| crystal | system | method | remark | lower bound on log10 of the ratio of uptake rates, Cu(100) to SiO2, at 150 °C | lower bound on log10 of the ratio of uptake rates, Cu(100) to SiO2, at 250 °C | lower bound on log10 of the ratio of uptake rates, Cu(100) to SiO2, at 350 °C | upper limit of the log10 uptake-rate ratio Cu(100)/SiO2 at 150 °C | upper limit of the log10 uptake-rate ratio Cu(100)/SiO2 at 250 °C | upper limit of the log10 uptake-rate ratio Cu(100)/SiO2 at 350 °C |
|---|---|---|---|---|---|---|---|---|---|
| clean Cu(100) vs. amorphous SiO2 with 4.1 OH/nm² | initial uptake of HfCl4 after the inhibitor aniline (100 Pa; a full layer wherever it stays), precursor pressure of 10 Pa | transition-state theory on rev-vdW-DF2//r²SCAN+rVV10 (no better than guessing on published processes) | this method missed its lab check on sticking probabilities; first steps on ideal surfaces, not a film's selectivity; one patch of a glass that a learned potential made; the limits are for a further step that takes 1 s or no time; the slab has a lower form; this approach missed its lab check on selectivity; uptake on Cu(100) may be too high | -12.6 | -7.9 | -8.5 | -8.4 | 0.4 | 1.0 |